Ca1 F1 H1 O1(100) [Pmn2₁], 10.6 Å thick; HSE06; VBM depth below vacuum: 6.95 eV
In2Al3N5 [C2], (100) surface, 14.6 Å film; AM05; VBM depth below vacuum: 3.87 eV
Br2 Cl1 In2 K1(110) [I4/mmm], 6.4 Å thick; PBEsol; VBM depth below vacuum: 4.78 eV
Ag1 Al2 Cu1 Te4(100) [I-42m], 12.1 Å thick; PBEsol; VBM depth below vacuum: 5.04 eV
Au1 Ca1 Sb1(10-10) [P6₃mc], 16.1 Å thick; SG4; VBM depth below vacuum: 3.83 eV
Sn2PtS6 [C2/m], sheet, 1 layer; r2SCAN+D3(BJ); VBM depth below vacuum: 6.61 eV
Ga1 In3 S1 Se3 [Pmc2₁], 2D sheet, 1L; r2SCAN+D4 (remark: doubtful); VBM depth below vacuum: 6.30 eV
ZnSe [R3m], (11-20) surface, 10.0 Å film; mBEEF; VBM depth below vacuum: 6.20 eV [measured: ZnSe (F-43m): ionisation energy 6.7 eV (approximate value)]